With r2SCAN+rVV10, we obtain for calcium and niobium co-doped GaN, rocksalt phase, at 25% and 12.5% of the cation sites, respectively (zero pressure, one Ga30Ca12Nb6N48 SQS) an effective coordination number of nitrogen of 3.9 and an average bond length of N of 2.068 Å.
Calculations on layered hexagonal (held flat) GaN with Li on 8.33% of the cation sites and Zr on 16.7% of the cation sites (stress-free, one quasi-random Ga36Zr8Li4N48 cell) with r2SCAN+rVV10 yield an effective coordination number of nitrogen of 3.9 and an average bond length of N of 2.000 Å.
With r2SCAN+rVV10, we obtain for zinc-blende-type AlN alloyed with Be and Zr at cation fractions of 4.17% and 4.17%, respectively (zero pressure, one Al44Be2Zr2N48 SQS) an effective coordination number of nitrogen of 4.0 and an average bond length of N of 1.895 Å.
Calculations on beryllium and tin co-doped GaN, rocksalt phase, at 4.17% and 4.17% of the cation sites, respectively (zero pressure, one Ga44Be2Sn2N48 SQS) with r2SCAN+rVV10 yield an effective coordination number of nitrogen of 5.6 and an average bond length of N of 2.087 Å.
With r2SCAN+rVV10, we obtain for zinc-blende-type AlN alloyed with Be and Ge at cation fractions of 12.5% and 12.5%, respectively (zero pressure, one Al36Be6Ge6N48 SQS) an effective coordination number of nitrogen of 4.0 and an average bond length of N of 1.873 Å.
With r2SCAN+rVV10, we obtain for (Zn, Hf) co-doped layered hexagonal GaN with 16.7% Zn and 16.7% Hf on the cation sites, layers held flat (epitaxially strained to the (0001) plane of the wurtzite phase at 0% biaxial strain, single Ga32Zn8Hf8N48 SQS) an effective coordination number of nitrogen of 3.2 and an average bond length of N of 1.899 Å.
Calculations on cubic (zinc blende) Al0.67Sc0.33N with 2.08% cation substitution by Hf and 2.08% anion substitution by C (zero pressure, one Al31Sc16HfCN47 SQS) with r2SCAN+rVV10 yield an effective coordination number of nitrogen of 3.8, an average bond length of N of 1.956 Å, an effective coordination number of carbon of 4.0 and an average bond length of C of 2.007 Å.
With r2SCAN+rVV10, we obtain for (In, Gd) co-doped layered hexagonal AlN with 8.33% In and 8.33% Gd on the cation sites, layers held flat (zero pressure, one Al40In4Gd4N48 SQS) an effective coordination number of nitrogen of 4.1 and an average bond length of N of 1.974 Å.
With r2SCAN+rVV10, we obtain for monoclinic (P21/c) ZrO2 with V on 3.12% of cation sites and N on 1.56% of anion sites (zero pressure, one Zr31VO63N SQS) an effective coordination number of nitrogen of 1.0 and an average bond length of N of 1.620 Å.
With r2SCAN+rVV10, we obtain for lithium and silicon co-doped GaN, rocksalt phase, at 12.5% and 25% of the cation sites, respectively (zero pressure, one Ga30Si12Li6N48 SQS) an effective coordination number of nitrogen of 5.0 and an average bond length of N of 2.011 Å.
With r2SCAN+rVV10, we obtain for antipolar orthorhombic (Pbca) Hf0.5Zr0.5O2 with N on 3.12% of the anion sites and compensating vacancies on 1.56% of the O sites (clamped to the polar phase's (001) plane at 0% biaxial strain, in its own lowest orientation, one quasi-random Hf16Zr16O61N2 cell) an effective coordination number of nitrogen of 3.8 and an average bond length of N of 2.126 Å.
Calculations on layered hexagonal (held flat) GaN with Zn on 16.7% of the cation sites and Si on 16.7% of the cation sites (clamped to the wurtzite phase's (0001) plane at +2% biaxial strain, one quasi-random Ga32Zn8Si8N48 cell) with r2SCAN+rVV10 yield an effective coordination number of nitrogen of 3.2 and an average bond length of N of 1.862 Å.
With r2SCAN+rVV10, we obtain for (Sr, Zr) co-doped layered hexagonal AlN with 12.5% Sr and 12.5% Zr on the cation sites, layers held flat (zero pressure, one Al36Sr6Zr6N48 SQS) an effective coordination number of nitrogen of 4.0 and an average bond length of N of 1.993 Å.
Calculations on (Ca, Zr) co-doped layered hexagonal AlN with 8.33% Ca and 8.33% Zr on the cation sites, layers held flat (epitaxially strained to the (0001) plane of the wurtzite phase at +1% biaxial strain, single Al40Ca4Zr4N48 SQS) with r2SCAN+rVV10 yield an effective coordination number of nitrogen of 3.5 and an average bond length of N of 1.884 Å.